DFT results

* gaseous 2,3-dimethyl-1,3-butadiene (dmbd), C atom (bonded to 2 H and C; one of 2 alike), isolated molecular species: PBEsol ΔSCF on r2SCAN+rVV10 geometries C 1s core ionization energy (vacuum-level reference, calibrated using one measured peak) 289.74 eV, C 1s core-level shift with respect to C bound to 4 H atoms in gaseous CH4 -1.10 eV
* aluminum (Fm-3m, No. 225), freestanding nanowire (growth direction [110], diameter 0.46 nm), 3 atoms per unit cell, T = 300 K, transport along the wire axis: PBEsol on rescaled r2SCAN geometries (remark: not checked against measurements) Sharvin conductance 4.98 G₀, ballistic conductance per unit area 2.26 ×10¹⁵ S/m², Sharvin conductance per unit area relative to the bulk value 1.55, conductivity ratio σ/σ_bulk assuming equal, constant relaxation times 0.931
* a Si dangling bond (backed by two O and one Si) near the interface of SiO2 on Si(001) (model 2), 0.9 Å into the amorphous SiO2 from interface 1, total charge 0, reaction: Si• + HF → Si-F + H: HISS (remark: one path at one site in one model; the released atom ends up bonded, not free; an end point may not be fully relaxed; the path dips below its start; not checked against measurements) E_IS − E(DB⁰) − E(HF, gas) -0.18 eV
* NH2/NH-terminated amorphous Si3N4 (4.3 NH2/nm², 4.3 NH/nm²), HfCl4 adsorbed on a full inhibitor layer of 1,2,4-triazole (bound by triazole + NH2* → C2H2N3* + NH3; 3.4 per nm²), surface cell area 1.16 nm²: ωB97M-V//r2SCAN+rVV10 (remark: not checked against measurements; one patch of a glass that a learned potential made; the slab has a lower form) molecular E_ads, negative for exothermic adsorption -1.81 eV
* underdense amorphous InGaZnO4 of density 5.24 g/cm³, O atom (bonded to 2 In and 1 Zn; 3.21 Å from the defect) at interstitial H (charge +1; as a hydroxyl; nearest metals Zn at 2.7 Å, Zn at 2.7 Å, Zn at 2.7 Å, Zn at 3.5 Å and In at 3.8 Å): HSE06 on r2SCAN geometries (remark: such values missed their lab check; a learned potential made the glass; the sign means little, as η is near 1) ¹⁷O quadrupole coupling C_Q (eQV_zz/h) -4.92 MHz
* one Sb atom on free-standing graphene with a divacancy, where it lands: r2SCAN+rVV10 (remark: this method missed its lab check) atom–sheet distance, measured from the sheet's mid-plane 1.12 Å
* bond scission of adsorbed CH3NC(CH3)NC that gives CH2NC(CH3)NC* and H* on rhodium (111): harmonic transition-state theory on RPBE//rev-vdW-DF2 decadic logarithm of the forward rate coefficient in s⁻¹ at 200 °C 6.3, decadic logarithm of the forward rate coefficient in s⁻¹ at 300 °C 7.4, decadic logarithm of the forward rate coefficient in s⁻¹ at 400 °C 8.1, base-10 logarithm of the per-site reverse rate constant in s⁻¹ at 300 °C and unit coverages 6.8
* polar orthorhombic hafnium oxide (Pca21, No. 29), Ni interstitial (Ni_{i}), minimum-energy geometry along the jump path: DFT (PBEsol) (remark: not checked against measurements) V_rel (q = 0) 7.6 Å3